Simulation summary

Bi4S3Te3 [Cm], sheet, 1 layer / optB86b-vdW (remark: doubtful) / electron affinity (EA): 4.44 eV
Ge2Sb2Te5 [Cm], (010) surface, 12.0 Å film / AM05 / electron affinity (EA): 3.95 eV
In2SeS [P-3m1], sheet, 2 layers / PBE+D3 / electron affinity (EA): 4.64 eV
SnGeTe2 [Cm], (010) slab, 4.3 Å film / PBEsol / electron affinity (EA): 3.96 eV
SrPbF4 [R-3m], (11-20) slab, 4.1 Å film / PBE / electron affinity (EA): 1.28 eV
Ga3AsSb2 [P3m1], (11-20) slab, 4.3 Å film / r2SCAN+D4 / electron affinity (EA): 3.87 eV
ZrHfO4 [P21/m], (010) surface, 3.4 Å film / PBEsol / electron affinity (EA): 2.98 eV
Cu3In2AlO6 [C2/m], (100) surface, 10.1 Å film / PBEsol / electron affinity (EA): 4.66 eV
MgZnO2 [P3m1], (11-20) slab, 4.9 Å film / PBEsol / electron affinity (EA): 3.49 eV
antifluorite lithium sulphide, (110) slab, 6.1 Å film / HSE06 / electron affinity (EA): 1.91 eV
WMoTe4 [C2/m], sheet, 2 layers / LDA / electron affinity (EA): 3.95 eV
SnGeO4 [Cmmm], (010) surface, 9.8 Å film / HSE06@PBE / electron affinity (EA): 6.07 eV